DFT results

Calculations on a Pt interstitial defect (Pt$_\text{i}$) in cristobalite-like GeSe$_{2}$ in I$\bar{4}$2d (best-case growth conditions for incorporation, μ_Pt = -1.09 eV with the elemental standard state as zero) with r2SCAN+rVV10 with HSE06 band edges (remark: a lower state may be missing; not checked against measurements) yield a formation energy with Fermi level at valence band top (charge +2) of 0.91 eV, a formation energy with Fermi level at valence band top (charge +1) of 1.27 eV, a formation energy with Fermi level at valence band top (charge 0) of 1.89 eV, a formation energy with Fermi level at valence band top (charge -1) of 3.77 eV, a formation energy with Fermi level at valence band top (charge -2) of 5.44 eV and a formation energy with Fermi level at valence band top (charge -3) of 7.91 eV.

Calculations on Pt replacing Y (PtY) in monoclinic Al$_{3}$YN$_{4}$ in Cm (alloy with ordered site occupancies, growth conditions best suited to forming the defect, μ_Pt − μ_Pt(elemental) = -0.45 eV, μ_Y − μ_Y(elemental) = -2.89 eV) with r2SCAN with HSE06 band edges (remark: the host itself is unstable; the chemical potentials are unsure; an unsure finite-size correction; not checked against measurements) yield a formation energy with Fermi level at valence band top (charge +3) of 0.58 eV and a formation energy with Fermi level at valence band top (charge -3) of 11.89 eV.